DFT results

[r²SCAN + Boltzmann transport with electron-phonon scattering] HfCuSi2 (P4/nmm, #129) (remark: this method missed its lab check on Hall coefficients for a constant mean free path): ordinary weak-field Hall coefficient at 295 K (negative if electron-like) (field along a) = 4.57 ×10⁻¹⁰ m³/C, ordinary weak-field Hall coefficient at 295 K (negative if electron-like) (field along c) = 0.415 ×10⁻¹⁰ m³/C, ordinary weak-field Hall coefficient at 295 K (negative if electron-like) (averaged over directions) = 3.18 ×10⁻¹⁰ m³/C, phonon-limited Hall mobility at 295 K (from the means over directions) = 16 cm²/(V s)
[r2SCAN meta-GGA] amorphous InGaZnO4, O atom (bonded to 1 In and 2 Ga; 3.51 Å from the defect) at interstitial H (charge -1; as a hydroxyl; nearest metals Ga at 2.6 Å, Zn at 2.6 Å, Zn at 2.7 Å, In at 3.0 Å and Ga at 3.2 Å) (remark: such values missed their lab check; a learned potential made the glass; it may ionize in a larger cell; metals trap two of the electrons, and in HSE06 such forms are almost never as stable as charge +1; includes a lasting rearrangement of the glass): quadrupole coupling C_Q of ¹⁷O = 5.05 MHz, field-gradient asymmetry η = 0.72
[HSE06 (partly with r²SCAN force constants) + T-matrix and Boltzmann transport] α-Ga2O3 (R-3c, #167), Fe_i, q = +2, S = 4/2, n_def = 1×10²⁰ cm⁻³, without phonon–carrier scattering, orientational average (remark: the same calculation in r2SCAN missed its lab check on dopants that give free carriers; the defect's scattering is probably a little low; leaves out scattering by the defect's spin or reorientation): lattice thermal conductivity at 300 K (with only the defect's force-constant change, as if it had no mass) = 11.5 W/(m K)
[r²SCAN+rVV10] Ir(111), with a quarter layer of O in fcc hollows (2×2), F atom (bonded to B, and to Ir of the surface) of intact adsorbed BF3, coverage 0.98 per nm² (remark: a bond of the surface opens): bond length F-B = 1.52 Å, bond length F-Ir (to the surface) = 2.13 Å, height above the adsorbate-free surface's top heavy atom = 0.9 Å